Computed values

At the transition-state theory on optB88-vdW//r2SCAN+rVV10 (no better than guessing on published processes) level, the initial uptake of MoCl5 after the inhibitor butylphosphonic acid (100 Pa; a layer with a one-molecule gap in each cell wherever it stays) on adsorbate-free TiN(100) paired with non-crystalline SiO2 bearing 4.1 OH per square nanometre (precursor pressure of 10 Pa) (remark: r2SCAN+rVV10 missed its lab check on sticking probabilities; first steps on ideal surfaces, not a film's selectivity; one patch of a glass that a learned potential made; the limits are for a further step that takes 1 s or no time; the slab has a lower form; this approach missed its lab check on selectivity; uptake on TiN(100) is rough) shows a lower limit of the base-10 logarithm of the rate of uptake on TiN(100) relative to that on SiO2 at 250 °C of -2.5, a lower limit of the base-10 logarithm of the rate of uptake on TiN(100) relative to that on SiO2 at 400 °C of -4.1, a lower limit of the base-10 logarithm of the rate of uptake on TiN(100) relative to that on SiO2 at 550 °C of -4.4, an upper limit of log10 of the uptake rate on TiN(100) over that on SiO2 at 250 °C of 0.0, an upper limit of log10 of the uptake rate on TiN(100) over that on SiO2 at 400 °C of -0.9 and an upper limit of log10 of the uptake rate on TiN(100) over that on SiO2 at 550 °C of -1.7.